Simulation summary

At the LAK on r2SCAN geometries level, a Ga atom (bonded to 4 O; 3.39 Å from the defect) at an O vacancy holding one H (charge -1; as H on metal; the missing O was bonded to 2 In and 2 Zn; nearest metals Zn at 1.6 Å, Zn at 2.2 Å, In at 2.3 Å, In at 2.6 Å and Zn at 3.1 Å) in InGaZnO4 in the amorphous phase (remark: such values missed their lab check; a learned potential made the glass; it may ionize in a larger cell; metals trap two of the electrons, and in HSE06 such forms are almost never as stable as charge +1; includes a lasting rearrangement of the glass; the sign means little, as η is near 1) shows a quadrupole coupling C_Q of ⁷¹Ga of -7.2 MHz.